Computed values

CdF6NaSc in P42nm, No. 102 | r2SCAN with spin–orbit coupling | valence spin splitting: 0.00 meV | conduction spin splitting: 0.00 meV
Ba2S5Sb2 in Ima2, No. 46 | r2SCAN with spin–orbit coupling | valence spin splitting: 49 meV | valence spin splitting coefficient α: 1.0 eV Å | conduction spin splitting: 130 meV | conduction spin splitting coefficient α: 1.6 eV Å